Calculated properties

When a 6-atom Ir cluster on α-cristobalite SiO2(101) at 4.9 F nm⁻² (lowest-lying isomer found, unreacted with the support) is calculated with PBEsol (remark: the same calculation in r2SCAN+rVV10 missed its lab check; an atom lies within the surface; includes the cost of raising sunken adatoms to the surface; rests on an intact structure that is metastable against reacting with the surface), the binding energy per atom against isolated adatoms (positive if bound) is 3.29 eV and the energy to detach one atom as an isolated adatom is 4.24 eV.